1. AgAlTeS (No. 24): r²SCAN powder SHG coefficient 9.83 pm/V, largest nonlinear optical coefficient d with fundamental and second harmonic polarised in the same direction 13.4 pm/V, Miller coefficient 0.058 pm/V